{"formula": "ZnCrF6", "sg": "R-3", "xc": "r²SCAN+U", "mean atomic volume [A^3/atom]": 11.9}
{"formula": "GePS", "sg": "Cmcm", "xc": "DFT-r2SCAN", "ε_∞": 7.37, "wavenumber of the lowest optical phonon at the Γ point [cm-1]": 65, "highest Γ-point phonon frequency including LO–TO splitting [cm-1]": 458, "1/ε_∞ − 1/ε_0": 0.0303}
{"formula": "Hf6FeSb2", "sg": "P-62m", "xc": "DFT-r2SCAN", "D_calc [g/cm^3]": 12.28, "energy relative to the most stable decomposition products [meV per atom]": -17, "cohesive energy of the solid [eV/atom]": 5.76, "N(E_F) [per eV per atom]": 0.72}
{"formula": "Zr2Nb2MoAl", "sg": "Cmcm", "xc": "DFT-r2SCAN", "net magnetic moment μ [μ_B/atom]": 0.00}
{"formula": "CaGa2As2", "sg": "R-3m", "xc": "G₀W₀@r²SCAN", "lowest direct QP gap from one-shot GW starting from r2SCAN [eV]": 0.65, "E_g,dir − E_g (G0W0 on r2SCAN) [eV]": 0.06}
{"formula": "K7Sr2P", "sg": "P-3m1", "xc": "DFT-r2SCAN", "intermediate-to-maximum principal plasma frequency ratio": 1}
{"formula": "TcAs", "sg": "P2_13", "xc": "DFT-r2SCAN", "net magnetic moment μ [μ_B/atom]": 0.00}
{"formula": "cesium arsenate", "sg": "I-42m", "case": "gap: HSE06, wavelength: 589, thickness: 500", "xc": "r²SCAN with independent particles and HSE06's gap, at long wavelengths", "zero-frequency IPA refractive index n(0)": 1.66, "Δn(ω→0) in the IPA": 0.003}